Within HSE06, a neutral O vacancy (next to 2 Ti) in Sr3Ti2SnO9 (P-3m1) (30-atom cell, from the pure elements) (remark: doubtful: it includes the strain energy of another functional's geometry) is found to have a formation energy of 6.3 eV.
Within SOGGA, a neutral Hf vacancy in ScHfZr6 (Amm2) (32-atom cell, from the pure elements) (remark: doubtful: it includes the strain energy of another functional's geometry) is found to have a formation energy of 2.8 eV.
A neutral Sn-on-In antisite in In2SnBr2I2 (P-1) (35-atom cell, from the pure elements) was studied in HSE06 (remark: doubtful: it includes the strain energy of another functional's geometry), where its formation energy equals 1.5 eV.
A neutral S-on-Te antisite (site 2 of 5) in Cd5ZnSTe5 (P3m1) (36-atom cell, from the pure elements) was studied in PET-OMat-S (machine-learned potential), where its formation energy equals 0.0 eV.